Simulation summary

gas-phase reaction Hf(NEt2)4 → Hf(NEt2)3 + NEt2 by a collision-limit estimate on ωB97M-V//PBE0-D3(BJ) (remark: not checked against measurements) -> log₁₀ of the upper-bound high-pressure-limit rate coefficient in s⁻¹ at 200 °C -23.1, log₁₀ of the upper-bound high-pressure-limit rate coefficient in s⁻¹ at 300 °C -15.4, log₁₀ of the upper-bound high-pressure-limit rate coefficient in s⁻¹ at 400 °C -10.1
wurtzite ZnO (space group P63mc), In on Zn's site next to N on O's site, charge 0, atom: In with 1 N at 2.04 Å and 3 O at 2.09 Å, part of the defect by HSE06 ΔSCF on r2SCAN geometries (remark: such values missed their lab check, which had only other elements) -> ΔE_B(In 3d) relative to In_Zn (q = +1) -1.09 eV
Lu-doped wurtzite AlN with Lu on 8.33% of cation sites, (0001) film at -2% biaxial strain, one quasi-random Al44Lu4N48 cell, lowest unconstrained path found for polarization reversal in 48 formula units by DFT (PBEsol) (remark: not checked against measurements) -> polarization switching barrier 82.5 meV per formula unit
amorphous In-Ga-Zn-O (In:Ga:Zn = 1:1:2), O atom (neighbours Ga at 1.92 Å (which has 6 O), In at 2.01 Å (5 O), In at 2.28 Å (6 O); 2.87 Å from the defect) at an O vacancy holding one H (charge +1; as H on metal; the missing O was bonded to 1 In, 1 Ga and 2 Zn; nearest metals Zn at 1.9 Å, Zn at 1.9 Å, In at 2.3 Å, Ga at 2.9 Å and Ga at 3.6 Å) by DFT (r2SCAN) (remark: not checked against measurements; a learned potential made the glass; without the cell's charged background, about 0.2 eV higher per unit of positive charge; with the core hole its sign may differ) -> initial-state chemical shift of the O 1s binding energy from its mean in the defect-free film -0.77 eV, initial-state O 1s core-level binding energy shift relative to the same atom in the defect-free structure 0.30 eV
HCN/t-WSi2(112) (Si-terminated) by rev-vdW-DF2 (remark: the surface itself rearranges) -> shortest C–Si bond length between adsorbate and surface 1.89 Å, shortest C–W bond length between adsorbate and surface 2.24 Å, shortest N–Si bond length between adsorbate and surface 1.83 Å, shortest N–W bond length between adsorbate and surface 2.21 Å, adsorbate C–H bond length 1.09 Å, adsorbate C–N bond length 1.44 Å
gas-phase reaction Cu(dmp) → Cu + dmp, dmp: 3-dimethylaminopropyl by a collision-limit estimate on ωB97M(2)//PBE0-D3(BJ) (remark: not checked against measurements) -> log₁₀ of the upper-bound high-pressure-limit rate coefficient in s⁻¹ at 200 °C -11.9, log₁₀ of the upper-bound high-pressure-limit rate coefficient in s⁻¹ at 300 °C -6.8, log₁₀ of the upper-bound high-pressure-limit rate coefficient in s⁻¹ at 400 °C -3.2
Cr adatom on free-standing 1L 1H-MoS2 with one V_Mo point defect by RPBE on r2SCAN+rVV10 geometries (remark: the same calculation in r2SCAN+rVV10 missed its lab check) -> −ΔE_ads at the most stable site, relative to the free atom 9.77 eV, energy of the most strongly bound site measured from the adatom state on the pristine sheet -8.94 eV
a-InGaZnO4, Zn atom (bonded to 3 O; to 4 O without the defect; 1.99 Å from the defect) at an O vacancy (charge 0; the missing O was bonded to 2 Ga and 1 Zn; nearest metals Ga at 1.6 Å, Ga at 1.6 Å, Zn at 2.0 Å, Zn at 3.8 Å and In at 3.8 Å) by HSE06 on r2SCAN geometries (remark: such values missed their lab check; a learned potential made the glass) -> ⁶⁷Zn C_Q -38.5 MHz
RuO4 on AlN(0001) with the top Al atoms 75% NH2- and 25% NH3-covered, coverage 1.00 per nm², intact by RPBE-D3//r2SCAN+rVV10 (remark: not checked against measurements; the gap nearly closes, so it's sensitive to the cell and method; the slab has an unscreened polarization field) -> adsorption energy E_ads (negative = exothermic) -0.54 eV
amorphous In-Ga mixed oxide with a molar In-to-Ga ratio of 3:1, O atom (bonded to 3 In and 1 Ga at 1.90 to 2.49 Å), defect-free, quenched sample 2 by LAK on r2SCAN geometries (remark: such values missed their lab check; a learned potential made the glass; the sign means little, as η is near 1) -> C_Q(¹⁷O) -2.28 MHz
α-cristobalite SiO2(101) with an initial single-silanol density of 4.9 nm⁻², following HCl adsorption at 0.6 nm⁻², 1.63 nm² cell by HSE06//r2SCAN+rVV10 -> surface-modification-induced change in vacuum level relative to the electrostatic potential at the slab center -0.01 eV
hydroxylated monoclinic HfO2(-111) surface (2.3 terminal OH/nm², 2.3 bridging OH/nm²), F atom (in F4HMoO; bonded to Mo; one of 2 alike) of the adsorbed product of the step O-MoF5* + H2O → O-MoF4(OH)* + HF (earlier: MoF6 binds at O-H and loses F as HF), coverage 0.76 per nm² by r2SCAN+rVV10 (remark: the product may have lower forms) -> length of the F–Mo bond 1.88 Å, vertical position with respect to the top non-H surface atom prior to adsorption 2.4 Å
Rh grown pseudomorphically on the clean (100) surface of cubic TaN by DFT (PBEsol) (remark: the same calculation in r2SCAN+rVV10 missed its lab check on wetting; depends on the slab's thickness, as the crystal is unstable; a layer relaxed to another structure in this method; includes a change of the substrate itself; a form with a torn or sheared substrate is lower; a soft, vacancy-free slab, unlike the real crystal; the slab's layers can slide, which moves energies by 0.2 eV) -> differential formation energy per atom of monolayer 2 (reference: unstrained bulk metal) 0.78 eV
ZrO2 (polar orthorhombic Pca2₁) doped with Gd on 18.8% of the cation sublattice and charge-balanced by vacancies on 4.69% of O sites, stress-free, one quasi-random Zr26Gd6O61 cell by r2SCAN+rVV10 (remark: not checked against measurements; the polar phase is strongly distorted; a more distorted form of the stress-free polar phase is lower) -> average ion-clamped dielectric constant ε_∞ 4.85
F–I pair (neutral atoms, isolated), lowest electronic state found, classical scattering by the repulsive part of the potential, by centre-of-mass energy by scalar-relativistic r2SCAN (remark: not checked against measurements) -> diffusion cross section at 100 eV 3.24 Å², diffusion cross section at 300 eV 2.00 Å², diffusion cross section at 1000 eV 0.979 Å², diffusion cross section at 3000 eV 0.455 Å²
gas-phase reaction HN(CH3)2 → CH3NHCH2 + H by ωB97M(2)//PBE0-D3(BJ) (remark: not checked against measurements) -> ΔH_r(T = 298 K) 385.6 kJ/mol